Calculated properties

trigonal Pd2ZrLaGe2 (P-3m1, No. 164)
functional: SevenNet-0 (machine-learned potential)
remark: without LO-TO splitting
highest zone-center phonon frequency: 187 cm⁻¹

tetragonal SnCd2Ti (P4/mmm, No. 123)
functional: HSE06 hybrid DFT
elastic constant C13: 56.63 GPa
elastic constant C33: 126.3 GPa
elastic constant C44: 41.69 GPa
Poisson's ratio (Hill average): 0.298
longitudinal speed of sound in a polycrystal: 4.139 km/s
transverse speed of sound in a polycrystal: 2.220 km/s

orthorhombic Hg4MgSTe4 (Imm2, No. 44), -3% axial strain in the [001] direction
functional: HSE06 hybrid DFT
volume: 32.4 Å³ per atom

orthorhombic Ge3Si3C2 (Pmm2, No. 25), under 6 GPa
functional: r2SCAN meta-GGA
remark: without LO-TO splitting
highest zone-center phonon frequency: 663 cm⁻¹

SiSn (P63mc), at 2 GPa
functional: GFN1-xTB (tight binding)
volume: 26.6 Å³ per atom

hexagonal NaBC (P6_3/mmc, No. 194)
functional: SevenNet-0 (machine-learned potential)
volume: 9.7 Å³ per atom

tetragonal GaInN2 (P-4m2, No. 115)
functional: r2SCAN meta-GGA
bulk modulus: 163 GPa

tetragonal MgK2GeO4 (I-4, No. 82)
functional: DFT (PBEsol)
mean electron effective mass: 0.41 electron masses

monoclinic HgCs2Br3Cl (Cm, No. 8)
functional: HSE06 hybrid DFT
remark: doubtful
hole mass (harmonic mean over directions): 2.869 m_e

rhombohedral tin(IV) sulfide (SnS2) (R-3m, No. 166), in the ZrS2 lattice
functional: TASK
computed band gap: 1.88 eV
lab value: unstrained SnS2 (2H): band gap = 2.18 eV

cubic HgCa3F8 (Pm-3m, No. 221)
functional: HSE06 hybrid DFT
remark: doubtful: it includes the strain energy of another functional's geometry
energy of mixing from CaF2 and HgF2 in the Fm-3m structure: 0.378 meV/atom

trigonal RhCaO6Br (P312, No. 149)
functional: r2SCAN meta-GGA
volume: 12.3 Å³ per atom